compound  case  functional  remark  ¹⁷O quadrupole coupling constant (C_Q) [MHz]
am-InGaZnO$_4$  O atom (bonded to 2 In and 2 Zn at 1.98 to 2.20 Å), defect-free, quenched sample 4  r2SCAN with semicore states  such values missed their lab check; a learned potential made the glass  -1.95